DFT results

## tetragonal AlZn2CuTe4 [#121], H_{i} defect, in the growth that favours it most
r2SCAN+rVV10 with HSE06 band edges results
defect formation energy with E_F halfway between the VBM and CBM: 1.68 eV

## orthorhombic IrY3 [#62], (001) face, terminated by 2 Y over Y
r2SCAN results
surface relaxation Δz of the outer Y atoms (relative to the slab center, outward positive): -0.06 angstrom

## orthorhombic Fe2Y5Te2 [#63]
r2SCAN+rVV10 results
bandgap calculated with spin–orbit coupling (SOC): 0.00 eV

## monoclinic Bi2Ge2O7 [#12], (001) face, terminated by a half layer of Bi over 3 O
r2SCAN results
surface energy γ: 0.5 J m-2

## monoclinic Au2Ca5 [#15], (001) face, terminated by CaAu over Ca
r2SCAN results
half the trace of the surface stress tensor (tensile positive): 0.3 N/m

## trigonal MnTe2 [#164]
r2SCAN+rVV10 results
calculated energy gap: 0.0 eV

## tetragonal BeZnGe2N4 [#82], Zn_{Be} defect, in equilibrium with the phases into which the crystal would decompose
r2SCAN with HSE06 band edges results
defect formation energy with E_F halfway between the VBM and CBM: 0.23 eV

## Ga0.889Al0.111Sb [#216], configurationally random alloy
HSE06 results
calculated energy gap: 1.0 eV

## tetragonal Ca2Sb [#139], O_{Sb} defect, in the growth that favours it most
r2SCAN+rVV10 with HSE06 band edges results
remark: further charges may be stable
defect formation energy with E_F halfway between the VBM and CBM: 2.74 eV

## wolframite-type TaScO4 [#13], Zr_{Sc} defect
HSE06 results
emission linewidth at 300 K for hole capture by the 0 charge state: 0.68 eV

## trigonal Sn2MnBa3O9 [#164], (0001) face, terminated by BaO3 over Mn, from the bulk band edges
HSE06 results
conduction band minimum below the vacuum level: 3.6 eV

## Mg2ZnTe3 [Cc], (010) surface, ending in MgZnTe2 over MgTe
r2SCAN+rVV10 results
half the trace of the surface stress tensor (tensile positive): 0.2 N/m

## monoclinic AlAgGe2O6 [#15], F_{O} defect, site 8f at 0.12 0.11 0.69, in equilibrium with the phases into which the crystal would decompose
r2SCAN with HSE06 band edges results
charge-state +1 formation energy (E_F at the VB maximum): 0.28 eV
charge-state -1 formation energy (E_F at the VB maximum): 4.91 eV

## B1 CdO, (311) face, terminated by a half layer of O over Cd
r2SCAN results
half the trace of the surface stress tensor (tensile positive): 0.6 N/m

## tetragonal Os2YbSi2 [#139], neutral V_{Yb} defect, Yb-rich
r2SCAN results
energy of formation with atoms fixed at their unrelaxed positions: 4.42 eV
net moment change: 0.3 Bohr magnetons

## monoclinic K4GeP4S12 [#15], (110) face, terminated by S over K and 2 S
r2SCAN+rVV10 results
surface energy γ: 0.2 J m-2